Simulation summary

YRu₂Ge₂ (space group #139), (001) surface, terminated by a half-occupied layer of Y, with Ge beneath by DFT-r2SCAN => out-of-plane displacement of outer yttrium atoms (positive away from the slab centre) -0.57 angstrom
BiZnO₃ (space group #146), Hᵢ defect, in equilibrium with the host's decomposition products by r²SCAN with HSE06 band edges (remark: further charges may be stable) => defect formation energy at the valence band maximum (q = +1) -0.29 eV, defect formation energy at the valence band maximum (q = -1) 1.67 eV